Calculated properties

* substitutional N at the O site in a-InGaZnO with In:Ga:Zn = 1:1:2, O site originally coordinated by Ga (1.88 Å) and three Zn (2.02, 2.07, 2.08 Å), EF at the CBM, referenced to ½N2 and ½O2: DFT-HSE06 (remark: a learned potential made the glass; not checked against measurements, and a related check on crystals missed; one site in one model; may include the glass's own relaxation) formation energy in charge state +1 6.26 eV